formula & space group & system & method & remark & net magnetic moment of the simulation cell (spin only) [μ_B] \\
\hline
Cu$_{6}$ZnO$_{8}$ & Fm$\bar{3}$m & Mn at the Zn position, site fraction 1/4 & r2SCAN meta-GGA & doubtful & 6.165 \\